Q: What does HSE06+D3(BJ) give for an extra hydrogen atom in an interstitial position near the boundary between SiO2 (amorphous) and MoS2 (monolayer) (0.4 Å into the monolayer MoS2 from interface 1, bonded to 1 O at charge +1, bonded to 1 H at charge -1, Fermi level at the VBM of monolayer MoS2, against H2 molecules) (remark: one site in one model; not checked against measurements)?
A: The E_f (q = 0) is 1.51 eV.

Q: What does rev-vdW-DF2 give for HCOO on Rh(111) with 1.3 hfac nm⁻² preadsorbed (1.57 nm² cell, hfac: hexafluoroacetylacetonate) (remark: this method missed its lab check on clean surfaces)?
A: The energy of formation from H2O(g), CH4(g) and H2(g) is 1.01 eV.